4H-SiC, nearest-neighbor Si_C–F_C pair, lowest-energy configuration for each charge state by HSE06 (remark: not checked against measurements) → ΔE^f (q = +3, EF = Ev, hydrostatic, ΔV/V0 = -1.5%) 451 meV, ΔE^f (q = +3, EF = Ev, hydrostatic, ΔV/V0 = +1.5%) -444 meV, change in defect formation energy at -2% biaxial strain in the (001) plane for charge state +3, with the Fermi level at the VBM 1232 meV, change in defect formation energy at +2% biaxial strain in the (001) plane for charge state +3, with the Fermi level at the VBM -747 meV, formation enthalpy change of the defect in charge state +3 with uniaxial loading along [100] to -1% strain, preferred orientation, Fermi energy at the valence-band edge 331 meV, formation enthalpy change of the defect in charge state +3 with uniaxial loading along [100] to +1% strain, preferred orientation, Fermi energy at the valence-band edge -150 meV
α-Al2O3 (R-3c, #167), Rh_i defect, lowest-energy configuration for each charge state by HSE06 (remark: not checked against measurements) → ΔE^f (q = +3, EF = Ev, hydrostatic, ΔV/V0 = -1.5%) 446 meV, ΔE^f (q = +3, EF = Ev, hydrostatic, ΔV/V0 = +1.5%) -430 meV, change in defect formation energy at -2% biaxial strain in the (001) plane for charge state +3, with the Fermi level at the VBM 640 meV, change in defect formation energy at +2% biaxial strain in the (001) plane for charge state +3, with the Fermi level at the VBM 23 meV, formation enthalpy change of the defect in charge state +3 with uniaxial loading along [100] to -1% strain, preferred orientation, Fermi energy at the valence-band edge 114 meV, formation enthalpy change of the defect in charge state +3 with uniaxial loading along [100] to +1% strain, preferred orientation, Fermi energy at the valence-band edge 5 meV